Relaxed structures from a DFT study of these cases:
- Mo(CO)6 adsorbed on a full inhibitor layer of benzaldehyde (bound by benzaldehyde → benzaldehyde*; 2.2 per nm²) on bare TiN(100)
- the reaction [C7H6O]* + Mo(CO)6 → [C7H6O]Mo(CO)5* + CO at a full inhibitor layer of benzaldehyde (bound by benzaldehyde → benzaldehyde*; 2.2 per nm²) on bare TiN(100)
- Mo(CO)6 adsorbed on a full inhibitor layer of benzaldehyde (bound by benzaldehyde → benzaldehyde*; 2.2 per nm²), less one molecule per cell, on bare TiN(100)
- the reaction [C7H6O]* + Mo(CO)6 → [C7H6O]Mo(CO)5* + CO at a full inhibitor layer of benzaldehyde (bound by benzaldehyde → benzaldehyde*; 2.2 per nm²), less one molecule per cell, on bare TiN(100)

They can include metastable forms and reference structures, such as a clean host or a free molecule. Learned potentials proposed many of the starting structures, and made any amorphous part.

A slab (C27H18MoN80O9Ti80, net moment 0.1 μB), relaxed in r2SCAN+rVV10 with the first 80 atoms held:
215
Lattice="13.3585 0 0 0 13.3585 0 0 0 25" pbc="T T F"
N 0 0 6
N 6.679 0 6
Ti 4.676 0.668 6
Ti 11.355 0.668 6
N 2.672 1.336 6
N 9.351 1.336 6
Ti 0.668 2.004 6
Ti 7.347 2.004 6
N 5.343 2.672 6
N 12.023 2.672 6
Ti 3.34 3.34 6
Ti 10.019 3.34 6
N 1.336 4.008 6
N 8.015 4.008 6
Ti 6.011 4.676 6
Ti 12.691 4.676 6
N 4.008 5.343 6
N 10.687 5.343 6
Ti 2.004 6.011 6
Ti 8.683 6.011 6
N 0 6.679 6
N 6.679 6.679 6
Ti 4.676 7.347 6
Ti 11.355 7.347 6
N 2.672 8.015 6
N 9.351 8.015 6
Ti 0.668 8.683 6
Ti 7.347 8.683 6
N 5.343 9.351 6
N 12.023 9.351 6
Ti 3.34 10.019 6
Ti 10.019 10.019 6
N 1.336 10.687 6
N 8.015 10.687 6
Ti 6.011 11.355 6
Ti 12.691 11.355 6
N 4.008 12.023 6
N 10.687 12.023 6
Ti 2.004 12.691 6
Ti 8.683 12.691 6
Ti 0 0 8.112
Ti 6.679 0 8.112
N 4.676 0.668 8.112
N 11.355 0.668 8.112
Ti 2.672 1.336 8.112
Ti 9.351 1.336 8.112
N 0.668 2.004 8.112
N 7.347 2.004 8.112
Ti 5.343 2.672 8.112
Ti 12.023 2.672 8.112
N 3.34 3.34 8.112
N 10.019 3.34 8.112
Ti 1.336 4.008 8.112
Ti 8.015 4.008 8.112
N 6.011 4.676 8.112
N 12.691 4.676 8.112
Ti 4.008 5.343 8.112
Ti 10.687 5.343 8.112
N 2.004 6.011 8.112
N 8.683 6.011 8.112
Ti 0 6.679 8.112
Ti 6.679 6.679 8.112
N 4.676 7.347 8.112
N 11.355 7.347 8.112
Ti 2.672 8.015 8.112
Ti 9.351 8.015 8.112
N 0.668 8.683 8.112
N 7.347 8.683 8.112
Ti 5.343 9.351 8.112
Ti 12.023 9.351 8.112
N 3.34 10.019 8.112
N 10.019 10.019 8.112
Ti 1.336 10.687 8.112
Ti 8.015 10.687 8.112
N 6.011 11.355 8.112
N 12.691 11.355 8.112
Ti 4.008 12.023 8.112
Ti 10.687 12.023 8.112
N 2.004 12.691 8.112
N 8.683 12.691 8.112
Ti 4.677 0.65 10.24
N 9.362 1.338 10.246
Ti 0.666 1.978 10.244
Ti 7.348 2.006 10.195
N 5.343 2.67 10.243
N 12.023 2.661 10.241
Ti 3.344 3.332 10.229
Ti 10.024 3.344 10.221
N 1.328 4.003 10.245
N 8.016 4.007 10.237
Ti 6.018 4.677 10.225
Ti 12.66 4.671 10.237
N 4.005 5.347 10.237
Ti 1.992 6.014 10.224
Ti 8.703 5.992 10.207
N 6.681 6.68 10.235
N 13.354 6.679 10.247
Ti 11.348 7.312 10.221
Ti 4.667 7.363 10.213
N 2.664 8.026 10.247
N 9.35 8.016 10.239
Ti 0.66 8.704 10.238
Ti 7.336 8.687 10.224
N 12.023 9.346 10.248
N 5.34 9.36 10.241
Ti 3.346 10.048 10.24
Ti 10.047 10.036 10.211
N 8.016 10.688 10.235
Ti 5.997 11.365 10.227
Ti 12.688 11.388 10.242
Ti 8.691 12.696 10.222
N 0.008 0 10.286
N 6.684 0 10.251
Ti 11.372 0.647 10.255
N 2.677 1.335 10.251
N 10.682 5.335 10.278
N 1.335 10.695 10.258
N 4.009 12.026 10.276
N 10.687 12.026 10.269
Ti 1.997 12.699 10.265
N 7.346 2.007 12.232
N 10.022 3.314 12.248
Ti 1.349 4.022 12.231
Ti 4.01 5.352 12.23
Ti 6.663 6.692 12.223
Ti 13.333 6.676 12.246
Ti 2.666 8.002 12.245
Ti 9.354 8.007 12.225
Ti 8.022 10.676 12.217
Ti 6.69 0.033 12.316
Ti 9.338 1.343 12.299
Ti 2.707 1.36 12.292
N 0.691 2.028 12.346
Ti 5.364 2.693 12.266
Ti 12.033 2.682 12.288
Ti 7.981 3.994 12.318
N 8.662 6.045 12.274
N 4.664 7.347 12.341
Ti 5.34 9.333 12.283
Ti 12.019 9.339 12.282
N 10.008 9.992 12.282
Ti 1.354 10.651 12.347
N 12.644 11.315 12.266
N 6.048 11.358 12.328
N 2.063 12.711 12.307
N 8.678 12.681 12.305
N 4.695 0.681 12.352
N 11.341 0.666 12.393
N 3.348 3.362 12.374
N 6.007 4.699 12.368
N 12.682 4.684 12.37
N 1.999 6.012 12.389
N 11.33 7.322 12.352
N 0.667 8.674 12.382
N 7.36 8.686 12.356
N 3.336 10.007 12.351
Ti 4.039 12.036 12.484
Ti 10.677 12.029 12.451
Ti 0.007 13.329 12.539
Ti 10.639 5.303 12.553
C 0.498 12.248 14.331
O 10.067 4.927 14.365
O 1.008 11.121 14.37
O 10.475 11.766 14.372
O 4.099 11.894 14.429
O 12.189 2.778 14.52
O 2.839 1.441 14.641
C 8.787 4.582 14.584
H 6.16 10.138 14.599
H 12.389 10.228 14.654
C 6.962 0.713 14.835
C 9.012 2.06 14.781
C 8.257 3.3 14.781
H 8.113 5.417 14.809
H 6.992 7.819 14.842
C 8.371 0.834 14.855
H 10.083 2.118 14.91
C 5.494 9.349 14.937
H 8.986 13.306 14.942
C 12.724 1.845 14.998
C 6.219 1.917 15.013
C 6.828 3.148 14.994
C 11.8 9.375 14.969
C 9.825 10.827 15.005
H 0.131 8.067 15.098
C 5.972 8.052 15.136
H 6.487 13.118 15.056
C 1.941 0.998 15.24
H 5.155 1.851 15.214
H 6.239 4.042 15.164
C 12.424 8.17 15.286
C 10.431 9.581 15.285
C 3.678 11.019 15.288
C 4.207 9.715 15.422
H 8.811 11.041 15.366
C 5.179 7.078 15.727
H 5.563 6.077 15.882
C 11.702 7.127 15.852
C 9.716 8.513 15.877
H 2.826 11.293 15.902
Mo 0.209 0.366 15.991
C 3.42 8.709 16.041
H 12.174 6.179 16.074
C 10.342 7.312 16.142
C 3.888 7.418 16.166
H 8.677 8.662 16.153
H 2.435 8.975 16.41
H 9.783 6.5 16.589
H 3.264 6.665 16.635
C 11.65 13.178 16.594
O 10.621 12.964 17.041
C 0.811 12.082 17.116
C 0.386 1.551 17.613
O 1.033 11.136 17.714
O 0.54 2.237 18.519

A slab (C27H18MoN80O9Ti80, net moment 0.8 μB), relaxed in r2SCAN+rVV10 with the first 80 atoms held:
215
Lattice="13.3585 0 0 0 13.3585 0 0 0 25" pbc="T T F"
N 0 0 6
N 6.679 0 6
Ti 4.676 0.668 6
Ti 11.355 0.668 6
N 2.672 1.336 6
N 9.351 1.336 6
Ti 0.668 2.004 6
Ti 7.347 2.004 6
N 5.343 2.672 6
N 12.023 2.672 6
Ti 3.34 3.34 6
Ti 10.019 3.34 6
N 1.336 4.008 6
N 8.015 4.008 6
Ti 6.011 4.676 6
Ti 12.691 4.676 6
N 4.008 5.343 6
N 10.687 5.343 6
Ti 2.004 6.011 6
Ti 8.683 6.011 6
N 0 6.679 6
N 6.679 6.679 6
Ti 4.676 7.347 6
Ti 11.355 7.347 6
N 2.672 8.015 6
N 9.351 8.015 6
Ti 0.668 8.683 6
Ti 7.347 8.683 6
N 5.343 9.351 6
N 12.023 9.351 6
Ti 3.34 10.019 6
Ti 10.019 10.019 6
N 1.336 10.687 6
N 8.015 10.687 6
Ti 6.011 11.355 6
Ti 12.691 11.355 6
N 4.008 12.023 6
N 10.687 12.023 6
Ti 2.004 12.691 6
Ti 8.683 12.691 6
Ti 0 0 8.112
Ti 6.679 0 8.112
N 4.676 0.668 8.112
N 11.355 0.668 8.112
Ti 2.672 1.336 8.112
Ti 9.351 1.336 8.112
N 0.668 2.004 8.112
N 7.347 2.004 8.112
Ti 5.343 2.672 8.112
Ti 12.023 2.672 8.112
N 3.34 3.34 8.112
N 10.019 3.34 8.112
Ti 1.336 4.008 8.112
Ti 8.015 4.008 8.112
N 6.011 4.676 8.112
N 12.691 4.676 8.112
Ti 4.008 5.343 8.112
Ti 10.687 5.343 8.112
N 2.004 6.011 8.112
N 8.683 6.011 8.112
Ti 0 6.679 8.112
Ti 6.679 6.679 8.112
N 4.676 7.347 8.112
N 11.355 7.347 8.112
Ti 2.672 8.015 8.112
Ti 9.351 8.015 8.112
N 0.668 8.683 8.112
N 7.347 8.683 8.112
Ti 5.343 9.351 8.112
Ti 12.023 9.351 8.112
N 3.34 10.019 8.112
N 10.019 10.019 8.112
Ti 1.336 10.687 8.112
Ti 8.015 10.687 8.112
N 6.011 11.355 8.112
N 12.691 11.355 8.112
Ti 4.008 12.023 8.112
Ti 10.687 12.023 8.112
N 2.004 12.691 8.112
N 8.683 12.691 8.112
N 6.684 0.003 10.248
Ti 4.674 0.656 10.241
N 2.679 1.337 10.25
N 9.362 1.337 10.246
Ti 0.669 1.97 10.246
Ti 7.347 2.01 10.197
N 5.344 2.674 10.247
N 12.026 2.658 10.244
Ti 3.35 3.342 10.24
Ti 10.026 3.341 10.221
N 1.329 4.002 10.248
N 8.013 4.009 10.241
Ti 6.006 4.686 10.242
Ti 12.658 4.667 10.238
N 4.005 5.349 10.25
Ti 2.007 6.017 10.233
Ti 8.704 5.99 10.211
N 6.681 6.68 10.242
N 13.354 6.675 10.247
Ti 11.341 7.313 10.222
Ti 4.656 7.36 10.201
N 2.661 8.024 10.243
N 9.346 8.015 10.242
Ti 0.665 8.697 10.24
Ti 7.33 8.685 10.23
N 12.022 9.344 10.247
Ti 3.345 10.028 10.224
Ti 10.044 10.033 10.213
N 1.332 10.691 10.248
N 8.014 10.686 10.238
Ti 5.992 11.369 10.22
Ti 12.683 11.387 10.237
Ti 8.694 12.696 10.222
Ti 11.374 0.647 10.259
N 10.682 5.333 10.278
N 5.342 9.36 10.253
N 4.009 12.024 10.274
N 10.686 12.025 10.268
Ti 2.005 12.696 10.259
N 0.011 13.353 10.29
N 7.346 2.006 12.236
N 10.025 3.308 12.247
Ti 1.348 4.015 12.231
Ti 6.664 6.695 12.246
Ti 13.331 6.674 12.242
Ti 9.349 8.005 12.233
Ti 8.021 10.679 12.221
Ti 6.681 0.036 12.309
Ti 9.335 1.343 12.299
Ti 2.72 1.359 12.291
N 0.693 2.022 12.345
Ti 5.366 2.706 12.272
Ti 12.038 2.667 12.294
Ti 7.983 3.997 12.324
Ti 4.009 5.373 12.303
N 8.665 6.044 12.279
N 4.673 7.352 12.257
Ti 2.664 8.007 12.304
Ti 12.019 9.337 12.28
N 3.317 10.008 12.259
N 10.007 9.992 12.277
Ti 1.334 10.656 12.33
N 12.644 11.313 12.272
N 6.055 11.382 12.28
N 2.08 12.702 12.323
N 8.677 12.681 12.304
N 4.692 0.665 12.361
N 11.346 0.66 12.391
N 3.347 3.364 12.377
N 6.012 4.699 12.378
N 12.681 4.677 12.377
N 1.978 6.003 12.355
N 11.329 7.32 12.351
N 0.661 8.67 12.379
N 7.353 8.694 12.385
Ti 5.343 9.323 12.354
Ti 10.678 12.033 12.448
Ti 4.009 11.997 12.52
Ti 0.028 13.305 12.542
Ti 10.646 5.293 12.554
C 0.585 12.198 14.326
O 10.093 4.9 14.365
O 1.08 11.067 14.376
O 4.202 11.472 14.374
O 10.455 11.772 14.372
O 12.201 2.697 14.533
O 2.889 1.526 14.617
C 8.81 4.56 14.58
C 4.989 10.412 14.603
H 12.365 10.281 14.67
C 6.978 0.695 14.845
C 9.028 2.04 14.787
C 8.276 3.28 14.785
H 8.144 5.4 14.796
C 3.256 8.557 14.808
C 4.612 9.079 14.817
H 6.034 10.646 14.835
C 8.387 0.814 14.864
H 10.1 2.096 14.913
C 3.029 7.195 14.917
H 2.438 9.263 14.897
C 12.718 1.761 15.025
C 6.238 1.899 15.025
C 6.848 3.13 15.002
C 4.078 6.248 14.974
H 2.007 6.84 15.003
C 11.794 9.409 14.962
C 9.798 10.819 14.977
H 9.005 13.288 14.951
C 5.65 8.107 15.078
H 0.155 8.152 15.122
H 6.504 13.101 15.072
C 1.976 1.082 15.197
H 5.175 1.836 15.232
H 6.255 4.019 15.181
H 3.858 5.21 15.207
C 5.386 6.762 15.157
H 6.659 8.47 15.24
C 12.442 8.219 15.282
C 10.414 9.577 15.252
H 8.777 11.022 15.325
H 6.197 6.088 15.412
C 11.737 7.151 15.822
C 9.715 8.483 15.813
Mo 0.33 0.324 15.977
H 12.231 6.215 16.054
C 10.367 7.297 16.081
H 8.667 8.6 16.071
H 9.82 6.467 16.511
C 11.901 12.843 16.684
C 1.422 12.179 16.929
O 10.956 12.444 17.182
O 2.035 11.331 17.375
C 0.436 1.474 17.637
O 0.539 2.142 18.563

A slab (C27H18MoN80O9Ti80, net moment 0.8 μB), relaxed in r2SCAN+rVV10 with the first 80 atoms held:
215
Lattice="13.3585 0 0 0 13.3585 0 0 0 25" pbc="T T F"
N 0 0 6
N 6.679 0 6
Ti 4.676 0.668 6
Ti 11.355 0.668 6
N 2.672 1.336 6
N 9.351 1.336 6
Ti 0.668 2.004 6
Ti 7.347 2.004 6
N 5.343 2.672 6
N 12.023 2.672 6
Ti 3.34 3.34 6
Ti 10.019 3.34 6
N 1.336 4.008 6
N 8.015 4.008 6
Ti 6.011 4.676 6
Ti 12.691 4.676 6
N 4.008 5.343 6
N 10.687 5.343 6
Ti 2.004 6.011 6
Ti 8.683 6.011 6
N 0 6.679 6
N 6.679 6.679 6
Ti 4.676 7.347 6
Ti 11.355 7.347 6
N 2.672 8.015 6
N 9.351 8.015 6
Ti 0.668 8.683 6
Ti 7.347 8.683 6
N 5.343 9.351 6
N 12.023 9.351 6
Ti 3.34 10.019 6
Ti 10.019 10.019 6
N 1.336 10.687 6
N 8.015 10.687 6
Ti 6.011 11.355 6
Ti 12.691 11.355 6
N 4.008 12.023 6
N 10.687 12.023 6
Ti 2.004 12.691 6
Ti 8.683 12.691 6
Ti 0 0 8.112
Ti 6.679 0 8.112
N 4.676 0.668 8.112
N 11.355 0.668 8.112
Ti 2.672 1.336 8.112
Ti 9.351 1.336 8.112
N 0.668 2.004 8.112
N 7.347 2.004 8.112
Ti 5.343 2.672 8.112
Ti 12.023 2.672 8.112
N 3.34 3.34 8.112
N 10.019 3.34 8.112
Ti 1.336 4.008 8.112
Ti 8.015 4.008 8.112
N 6.011 4.676 8.112
N 12.691 4.676 8.112
Ti 4.008 5.343 8.112
Ti 10.687 5.343 8.112
N 2.004 6.011 8.112
N 8.683 6.011 8.112
Ti 0 6.679 8.112
Ti 6.679 6.679 8.112
N 4.676 7.347 8.112
N 11.355 7.347 8.112
Ti 2.672 8.015 8.112
Ti 9.351 8.015 8.112
N 0.668 8.683 8.112
N 7.347 8.683 8.112
Ti 5.343 9.351 8.112
Ti 12.023 9.351 8.112
N 3.34 10.019 8.112
N 10.019 10.019 8.112
Ti 1.336 10.687 8.112
Ti 8.015 10.687 8.112
N 6.011 11.355 8.112
N 12.691 11.355 8.112
Ti 4.008 12.023 8.112
Ti 10.687 12.023 8.112
N 2.004 12.691 8.112
N 8.683 12.691 8.112
Ti 4.678 0.644 10.238
N 2.675 1.334 10.242
N 9.355 1.335 10.244
Ti 0.657 1.973 10.245
Ti 7.349 2.004 10.193
N 5.339 2.668 10.245
Ti 3.343 3.339 10.229
Ti 10.015 3.356 10.214
N 1.326 4.001 10.244
N 8.013 4.01 10.238
Ti 6.017 4.673 10.227
Ti 12.664 4.679 10.234
N 4.006 5.345 10.237
Ti 1.997 6.011 10.221
Ti 8.703 6 10.21
N 6.683 6.687 10.24
N 13.352 6.675 10.247
Ti 11.34 7.315 10.228
Ti 4.663 7.358 10.211
N 2.67 8.022 10.244
N 9.351 8.018 10.248
Ti 0.675 8.677 10.226
Ti 7.355 8.711 10.238
N 12.022 9.349 10.239
N 5.348 9.356 10.244
Ti 3.36 10.041 10.229
Ti 10.012 10.045 10.212
Ti 6.023 11.358 10.239
Ti 12.677 11.39 10.246
Ti 2 12.685 10.246
Ti 8.683 12.671 10.234
N -0.001 13.355 10.232
N 6.683 0 10.257
Ti 11.353 0.639 10.255
N 12.018 2.66 10.25
N 10.684 5.338 10.281
N 1.333 10.684 10.251
N 8.017 10.69 10.259
N 4.017 12.022 10.272
N 10.684 12.024 10.29
Ti 2.686 1.341 12.237
N 7.337 2.018 12.221
Ti 12.031 2.666 12.247
N 10.025 3.318 12.248
Ti 1.343 4.004 12.236
Ti 4.008 5.352 12.236
Ti 6.667 6.689 12.223
Ti 13.341 6.673 12.243
Ti 12.044 9.356 12.219
Ti 6.679 0.043 12.32
Ti 9.346 1.349 12.293
Ti 5.351 2.695 12.27
Ti 7.974 3.995 12.32
N 8.666 6.047 12.269
N 4.663 7.345 12.299
Ti 2.66 7.999 12.264
Ti 9.362 8.009 12.26
Ti 5.349 9.328 12.284
N 3.34 10.005 12.285
N 10.039 9.984 12.251
Ti 1.345 10.662 12.25
N 2.039 12.673 12.314
N 8.674 12.711 12.283
Ti 0.003 13.346 12.345
N 4.673 0.673 12.372
N 11.337 0.664 12.41
N 0.678 2.033 12.357
N 3.338 3.346 12.394
N 6.003 4.702 12.367
N 12.677 4.665 12.399
N 1.995 6.004 12.377
N 11.352 7.33 12.376
N 0.664 8.672 12.376
N 7.355 8.682 12.387
Ti 8.03 10.689 12.431
N 12.676 11.33 12.366
N 6.046 11.361 12.362
Ti 10.65 5.298 12.539
Ti 4.03 12.031 12.478
Ti 10.666 12.012 12.522
C 0.794 0.11 14.371
O 10.084 4.971 14.374
O 10.13 11.66 14.4
O 3.969 11.787 14.425
H 10.812 9.076 14.492
C 8.86 10.993 14.532
C 8.795 4.685 14.601
C 8.99 2.184 14.737
C 6.952 0.823 14.808
C 8.362 0.956 14.797
H 10.061 2.263 14.838
C 8.232 3.417 14.764
H 8.158 5.543 14.834
H 5.773 9.976 14.78
H 8.988 0.076 14.852
C 5.049 9.173 14.893
C 6.205 2.02 15.006
C 6.805 3.257 14.983
H 6.542 7.644 15.016
C 3.233 10.852 14.969
H 8.151 11.675 15.024
H 6.49 13.224 15.042
C 5.479 7.858 15.076
C 9.983 8.817 15.138
C 3.684 9.519 15.103
O 0.047 10.278 15.121
H 5.144 1.947 15.235
H 6.217 4.148 15.17
O 1.48 0.283 15.267
C 8.947 9.755 15.318
H 2.234 11.118 15.313
C 4.576 6.841 15.367
C 2.77 8.46 15.358
O 12.132 1.758 15.486
H 4.92 5.828 15.535
C 3.212 7.154 15.477
H 1.722 8.692 15.499
C 12.685 11.074 15.552
C 11.768 0.678 15.687
H 2.495 6.369 15.692
H 10.853 6.944 15.715
C 10.039 7.64 15.874
C 8.004 9.474 16.317
Mo 11.237 12.205 16.366
H 7.235 10.208 16.536
C 9.065 7.366 16.827
C 8.06 8.301 17.056
C 9.587 13.004 17.31
H 9.115 6.456 17.412
C 10.87 10.547 17.529
H 7.322 8.124 17.83
O 8.699 0.022 17.925
C 12.362 12.721 17.888
O 10.795 9.732 18.329
O 13.049 13.034 18.758

A slab (C26H18MoN80O8Ti80, net moment 0.8 μB), relaxed in r2SCAN+rVV10 with the first 80 atoms held:
213
Lattice="13.3585 0 0 0 13.3585 0 0 0 25" pbc="T T F"
N 0 0 6
N 6.679 0 6
Ti 4.676 0.668 6
Ti 11.355 0.668 6
N 2.672 1.336 6
N 9.351 1.336 6
Ti 0.668 2.004 6
Ti 7.347 2.004 6
N 5.343 2.672 6
N 12.023 2.672 6
Ti 3.34 3.34 6
Ti 10.019 3.34 6
N 1.336 4.008 6
N 8.015 4.008 6
Ti 6.011 4.676 6
Ti 12.691 4.676 6
N 4.008 5.343 6
N 10.687 5.343 6
Ti 2.004 6.011 6
Ti 8.683 6.011 6
N 0 6.679 6
N 6.679 6.679 6
Ti 4.676 7.347 6
Ti 11.355 7.347 6
N 2.672 8.015 6
N 9.351 8.015 6
Ti 0.668 8.683 6
Ti 7.347 8.683 6
N 5.343 9.351 6
N 12.023 9.351 6
Ti 3.34 10.019 6
Ti 10.019 10.019 6
N 1.336 10.687 6
N 8.015 10.687 6
Ti 6.011 11.355 6
Ti 12.691 11.355 6
N 4.008 12.023 6
N 10.687 12.023 6
Ti 2.004 12.691 6
Ti 8.683 12.691 6
Ti 0 0 8.112
Ti 6.679 0 8.112
N 4.676 0.668 8.112
N 11.355 0.668 8.112
Ti 2.672 1.336 8.112
Ti 9.351 1.336 8.112
N 0.668 2.004 8.112
N 7.347 2.004 8.112
Ti 5.343 2.672 8.112
Ti 12.023 2.672 8.112
N 3.34 3.34 8.112
N 10.019 3.34 8.112
Ti 1.336 4.008 8.112
Ti 8.015 4.008 8.112
N 6.011 4.676 8.112
N 12.691 4.676 8.112
Ti 4.008 5.343 8.112
Ti 10.687 5.343 8.112
N 2.004 6.011 8.112
N 8.683 6.011 8.112
Ti 0 6.679 8.112
Ti 6.679 6.679 8.112
N 4.676 7.347 8.112
N 11.355 7.347 8.112
Ti 2.672 8.015 8.112
Ti 9.351 8.015 8.112
N 0.668 8.683 8.112
N 7.347 8.683 8.112
Ti 5.343 9.351 8.112
Ti 12.023 9.351 8.112
N 3.34 10.019 8.112
N 10.019 10.019 8.112
Ti 1.336 10.687 8.112
Ti 8.015 10.687 8.112
N 6.011 11.355 8.112
N 12.691 11.355 8.112
Ti 4.008 12.023 8.112
Ti 10.687 12.023 8.112
N 2.004 12.691 8.112
N 8.683 12.691 8.112
Ti 11.345 0.641 10.248
Ti 4.685 0.65 10.235
N 2.672 1.332 10.245
N 9.355 1.339 10.245
Ti 0.654 1.999 10.23
Ti 7.35 2.003 10.2
N 5.343 2.668 10.246
N 12.019 2.662 10.243
Ti 3.346 3.338 10.227
Ti 10.029 3.347 10.222
N 1.329 4.007 10.24
N 8.016 4.006 10.237
Ti 6.016 4.675 10.224
Ti 12.662 4.678 10.233
N 4.005 5.347 10.238
Ti 1.992 6.01 10.222
Ti 8.701 5.992 10.205
N 6.682 6.68 10.235
N 13.355 6.682 10.248
Ti 11.348 7.32 10.23
Ti 4.667 7.36 10.218
N 2.666 8.024 10.246
N 9.352 8.016 10.241
Ti 0.664 8.704 10.244
Ti 7.342 8.688 10.229
N 12.026 9.342 10.245
N 5.345 9.358 10.243
Ti 3.355 10.042 10.241
Ti 10.053 10.043 10.209
N 1.332 10.691 10.249
N 8.014 10.69 10.24
Ti 5.994 11.37 10.233
Ti 2.017 12.674 10.241
Ti 8.706 12.69 10.231
N 6.691 -0.001 10.257
N 10.683 5.338 10.279
Ti 12.665 11.368 10.255
N 4.011 12.026 10.278
N 10.686 12.023 10.269
N 0.002 13.355 10.255
Ti 2.677 1.336 12.233
N 7.343 2.007 12.237
Ti 1.35 4.01 12.231
Ti 4.008 5.349 12.231
Ti 6.667 6.695 12.219
Ti 13.335 6.668 12.247
Ti 2.662 8.005 12.24
Ti 9.357 8.009 12.237
N 10.02 9.974 12.247
Ti 8.021 10.681 12.224
Ti 6.687 0.041 12.318
Ti 13.33 0.002 12.289
N 11.341 0.675 12.346
Ti 9.363 1.343 12.292
N 0.687 2.006 12.344
Ti 5.35 2.689 12.27
Ti 12.053 2.699 12.277
N 10.024 3.314 12.256
Ti 7.975 3.988 12.315
N 8.662 6.045 12.267
Ti 5.336 9.339 12.281
Ti 12.037 9.349 12.287
Ti 1.379 10.685 12.293
N 12.675 11.342 12.326
N 6.046 11.361 12.339
N 2.011 12.709 12.328
N 8.693 12.682 12.334
N 4.679 0.685 12.359
N 3.338 3.347 12.394
N 6.004 4.698 12.364
N 12.683 4.681 12.385
N 2 6.011 12.387
N 4.666 7.344 12.354
N 11.334 7.321 12.352
N 0.672 8.674 12.385
N 7.358 8.686 12.371
N 3.342 10.008 12.357
Ti 10.635 5.304 12.546
Ti 4.051 12.041 12.49
Ti 10.62 11.968 12.672
O 10.045 4.952 14.372
O 4.101 11.982 14.44
H 6.108 10.138 14.471
O 1.307 11.028 14.523
O 12.367 2.62 14.589
C 8.758 4.637 14.58
H 12.566 10.229 14.635
O 10.983 12.262 14.564
C 10.058 11.254 14.725
C 8.999 2.143 14.805
C 8.22 3.363 14.783
H 8.088 5.481 14.776
H 6.855 7.8 14.804
C 0.622 11.93 14.842
C 6.977 0.756 14.866
C 8.383 0.911 14.894
C 12.545 1.502 14.888
H 10.069 2.232 14.927
C 11.822 9.5 14.91
H 9.019 0.047 15.014
C 6.208 1.946 15.024
C 6.792 3.191 14.99
C 5.481 9.429 15.009
C 10.484 9.925 15.046
H 6.186 4.077 15.149
H 6.525 13.154 15.099
H 5.144 1.86 15.226
H 9.098 11.554 15.154
H 13.276 7.961 15.251
C 5.92 8.13 15.25
C 12.221 8.218 15.299
C 9.54 8.953 15.44
C 3.829 11.242 15.463
H 8.5 9.244 15.554
C 11.289 7.297 15.743
C 4.32 9.926 15.66
C 9.942 7.672 15.783
Mo 12.67 13.089 15.824
H 11.579 6.295 16.026
H 9.204 6.955 16.122
C 5.204 7.274 16.079
H 3.135 11.647 16.202
H 5.552 6.264 16.259
C 3.632 9.053 16.538
C 4.053 7.753 16.722
C 0.802 0.521 16.835
C 11.263 0.522 17.12
H 2.748 9.418 17.05
C 12.675 11.52 17.169
O 1.689 0.991 17.401
H 3.496 7.099 17.384
O 10.535 0.928 17.899
O 12.748 10.735 17.996
